When a (11-20)-oriented surface of WC-type hafnium monosulfide (11.7 Å film) is calculated with LDA (remark: doubtful: it includes the strain energy of another functional's geometry), the surface energy σ is 2.2 J m-2.

When the (001) surface of Ni4Al in I4/m (7.1 Å film) is calculated with PBEsol, the surface energy σ is 2.6 J m-2.